Task: estimate the r2SCAN+U result for CrW2O6 (P3).
Answer: B0 244 GPa

Task: estimate the r²SCAN result for Sr2Pt3AuZn4 (P-4m2).
Answer: B0 92 GPa

Q: What does r²SCAN give for monoclinic FeHoGe2 (P2_1/m, no. 11)?
A: The B0 is 95 GPa.

Q: What does r2SCAN+rVV10 give for rhombohedral ordered Ba3As0.5P1.5 (R3, no. 146)?
A: The B0 is 29 GPa.